First-principles data

PET-MAD-S 1.6 (machine-learned potential) predicts that Zr₃CuAs (Cmcm, No. 63) (remark: without LO-TO splitting) has a top zone-centre optical mode of 311 1/cm.
PET-OMAD-S (machine-learned potential) gives LiVNO (Pmmn, No. 59) (remark: without LO-TO splitting) a top zone-centre optical mode of 665 1/cm.
HSE12s gives VCo2Sn (Fm-3m) (remark: doubtful: the cell isn't fully relaxed) a stiffness matrix element C13 of 78.96 GPa, a stiffness matrix element C33 of 139.8 GPa, a stiffness matrix element C44 of 86.72 GPa, a largest single-site spin moment (m_max) of 2.334 μ_B, a νH of 0.250 and a vL (polycrystal) of 5.221 km/s.
r2SCAN gives W₂Si (P3̄1m, No. 162) (-1% biaxial strain in the (0001) plane) a calculated bandgap of 0.00 eV.